First-principles data

According to r2SCAN+rVV10, P-copper(I) tetrathiomolybdate has an average atomic basin volume of copper from Bader analysis of 13.2 Å^3, an average atomic basin volume of molybdenum from Bader analysis of 13.6 Å^3 and an average atomic basin volume of sulfur from Bader analysis of 27.1 Å^3. At the r2SCAN+U level, Mn3CrO6 [#148] shows a Bader partial charge averaged over Mn sites of 1.82 e, a Bader partial charge averaged over Cr sites of 1.90 e and a Bader partial charge averaged over O sites of -1.23 e. At the r2SCAN level, Ca2Pt4Sn3Sb [P-4m2] shows a crystal density of 9.85 g cm⁻³. At the r2SCAN level, NaLi3Np2Se6 [#12] shows a shortest Np–Se distance of 2.68 Å, a shortest Li–Se distance of 2.72 Å and a shortest Na–Se distance of 2.94 Å. According to r2SCAN, Hf2Ti5In5 [#12] has a N(EF) with SOC of 0.50 per eV per atom. According to HSE06, C12H15NO [#4] has a theoretical electronic band gap of 5.07 eV. At the r2SCAN level, TlBa2O3Br [#129] shows a hole effective mass in the ab plane of 0.52 m₀. At the r2SCAN+SOC level, C15H9I2N [P-1] shows a valence-band spin splitting Δv of 0.00 meV, a linear-in-k valence-band spin-splitting parameter of 0.00 eV Å, a spin splitting of the conduction band of 0.00 meV and a spin-splitting coefficient αCB of 0.00 eV Å. At the r2SCAN level, Rb2NaCrH6 [#225] shows an energy above hull (E_hull) of 0.0 meV per atom, a cohesive energy of the solid of 2.30 eV atom⁻¹ and a crystal density of 2.87 g cm⁻³. According to r2SCAN, Pd3Be [Cmcm] has a spectral extent of optical hyperbolicity of 0.00 eV and an average interband ε₂ between 800 and 2500 nm of 37. At the r2SCAN level, Ra3Sc4O9 [#166] shows an enthalpy of formation of -3.44 eV atom⁻¹. According to r2SCAN, RbNaOs2O8 [#12] has a shortest Os–O distance of 1.74 Å, a shortest Na–O distance of 2.34 Å and a shortest Rb–O distance of 2.94 Å.